DFT results

At the PBEsol ΔSCF on r2SCAN+rVV10 geometries level, a surface Ti atom (bonded to 4 O, and to 2 F of the adsorbate; 1.2 Å below the adsorbate-free surface's top heavy atom; Ti-O 1.78 to 2.08 Å, Ti-adsorbate F 1.98 to 2.06 Å) beside reacted MoF6 (split into F4MoO (with O from the slab, on O and Ti) and 2 × F (on Ti)) on clean rutile TiO₂(110) surface (coverage 0.87 per nm²) (remark: its lab check passed, but had no case like this; its calibration, in a metal, may not carry over; other products may be lower; less sure for a transition metal in a compound) shows a Ti 2p3/2 BE (vs. E_vac of the adsorbate-free surface, one-point calibration to experiment) of 463.26 eV. According to RPBE ΔSCF on r2SCAN+rVV10 geometries, a Ti atom (in Cl3Ti; bonded to 3 Cl, and to 3 O of the surface) of the adsorbed product of the step O-H* + TiCl4 → O-TiCl3* + HCl on (111) surface of TiN with a full oxygen overlayer where the next nitrogen layer would lie and hydrogen on every third oxygen atom (coverage 1.08 per nm²) (remark: its lab check passed, but had no case like this; an idealized termination; its calibration, in a metal, may not carry over; the product may have lower forms; less sure for a transition metal in a compound) has a BE(Ti 2p3/2) relative to the Fermi edge with single-line experimental calibration of 456.01 eV.